First-principles data

Compound & Space group & Functional & Remark & Result \\
\hline
BaSm$_{2}$CoO$_{5}$ & Immm & r²SCAN+U & 4f moments left out & largest atomic moment 2.46 μB; magnetisation 0.00 T; lead of parallel spins over the best other order -54 meV per magnetic atom \\
K$_{2}$Ta$_{15}$O$_{32}$ & R$\bar{3}$ & r²SCAN & - & largest atomic moment 0.06 μB; magnetisation 0.02 T; size of the spin polarisation at Fermi level 99 %; lead of parallel spins over the best other order 9 meV per magnetic atom \\
CuCrAs$_{2}$S$_{6}$ & P$\bar{3}$1c & r²SCAN+rVV10 & the magnetic order is undecided & largest atomic moment 2.75 μB; magnetisation 0.00 T; lead of parallel spins over the best other order -1 meV per magnetic atom \\
NdMnIrSi2 & P4/nmm & r²SCAN & 4f moments left out & largest atomic moment 3.71 μB; magnetisation 0.00 T; size of the spin polarisation at Fermi level 0.00 %; lead of parallel spins over the best other order -82 meV per magnetic atom \\
Ti$_{6}$Zn$_{7}$ & R$\bar{3}$m & r²SCAN & the magnetic order is undecided & largest atomic moment 1.11 μB; magnetisation 0.00 T; size of the spin polarisation at Fermi level 0.00 %; lead of parallel spins over the best other order -3 meV per magnetic atom \\
MnFeGe & P$\bar{3}$m1 & r²SCAN & - & largest atomic moment 3.74 μB; magnetisation 0.50 T; size of the spin polarisation at Fermi level 23 %; lead of parallel spins over the best other order -26 meV per magnetic atom \\
gadolinium scandium oxide (GdScO$_{3}$) & P6$_{3}$cm & r²SCAN & the magnetic order is undecided & largest atomic moment 6.86 μB; magnetisation 0.40 T; lead of parallel spins over the best other order -4 meV per magnetic atom \\
YGa$_{8}$V$_{7}$O$_{24}$ & P$\bar{3}$m1 & r²SCAN+U & the magnetic order is undecided & largest atomic moment 1.62 μB; magnetisation 0.39 T; lead of parallel spins over the best other order 0.0 meV per magnetic atom \\
MgV$_{3}$O$_{9}$ & C2/c & r²SCAN+U & - & largest atomic moment 0.33 μB; magnetisation 0.06 T; lead of parallel spins over the best other order 2 meV per magnetic atom \\
Y15FeO16(O2)8 & Cm & PBE0 & the magnetic order is undecided & largest atomic moment 4.00 μB; magnetisation 0.10 T \\
KMnP$_{3}$O$_{9}$ & P$\bar{6}$c2 & r²SCAN+U & - & largest atomic moment 4.31 μB; magnetisation 0.00 T; lead of parallel spins over the best other order -2 meV per magnetic atom \\
TlFe(BO$_{3}$)$_{2}$ & R$\bar{3}$ & r²SCAN+U & - & largest atomic moment 4.07 μB; magnetisation 0.00 T; lead of parallel spins over the best other order -13 meV per magnetic atom \\